Calculated properties

Calculations on Pd6NiAg3Se8 (P1) with DFT (r2SCAN) yield a formation enthalpy of -0.3 eV per atom. With r2SCAN+U+rVV10, we obtain for Mo3Ni2O8 (P6_3mc) a formation enthalpy of -1.7 eV per atom. With hybrid DFT (HSE06), we obtain for C10N2SeF6 (P2_1) a computed minimum direct band gap of 2.87 eV. Calculations on SnMn3VTi (P3m1) with DFT (r2SCAN) yield a total magnetic moment per atom of 0.9 μB/atom. With HSEsol, we obtain for NaLiLu2N8O24 (P1) a computed band-gap energy of 5.4 eV. With r2SCAN+U, we obtain for RuMnF5 (P-1) a V/N of 14 Å3/atom. With DFT (r2SCAN), we obtain for tetragonal Cu3YBa2O6 a maximum on-site magnetic moment of 0.50 μ_B, a saturation magnetization of 0.00 T and a ferromagnetic stabilization energy relative to the lowest competing magnetic order of -62 meV per magnetic atom. Experiment gives it an ordered moment of 0.64 μB (for Cu, low temperature, neutron diffraction). Calculations on rock-salt CaTe (Fm-3m) (nonmagnetic calculation) with DFT (r2SCAN) yield a density ρ of 4.29 g/cm^3 and an energy of cohesion of 4.10 eV per atom. As measured, CaTe (B1, Fm-3m) has a density of 4.33 g/cm³. As measured, CaTe (Fm-3m) has a cohesive energy of 662 kJ/mol (heats of formation). Calculations on Ga2V3S6 (P-3) with r2SCAN+rVV10 yield a bulk modulus of 75 GPa. With DFT (r2SCAN), we obtain for TiAg2F6 (P4_2/mnm) a total magnetic moment per atom of 0.0 μB/atom. With the learned potential PET-MAD, at its own relaxed structure and not DFT's, we obtain for La2Ca2O5 (C2/m) a V0 (MLIP-relaxed structure) of 15.53 Å3/atom, a formation energy ΔEf with structures relaxed and evaluated by a machine-learned interatomic potential of -3.428 eV per atom and a ΔE_MLIP vs. competing phases (all phases MLIP-relaxed) of 51 meV per atom. With DFT (r2SCAN), we obtain for SrS (P6_3/mmc) a total magnetic moment per atom of 0.0 μB/atom. Calculations on Nb2Mn2Fe2Si5 (Ibam) with DFT (r2SCAN) yield a V/N of 13 Å3/atom. With hybrid DFT (HSE06), we obtain for As2Se3 (P2_1/m) a computed minimum direct band gap of 1.06 eV. Measurements on As2Se3 (phase not stated) find a smallest direct gap of 2.2 eV (single crystal, optical absorption and photoconduction). Calculations on Hg2AuRh3Y2 (Pmmm) with r2SCAN+rVV10 yield a density ρ of 12.45 g/cm^3, a decomposition energy ΔEd (compound minus competing phases) of -10 meV per atom, an energy of cohesion of 4.54 eV per atom and a Fermi-level density of states of 0.19 per eV per atom. With DFT (r2SCAN), we obtain for the (10-13) surface of Co3Ni6Pd2H5 (P-3m1) a specific surface energy of 1.6 J m⁻².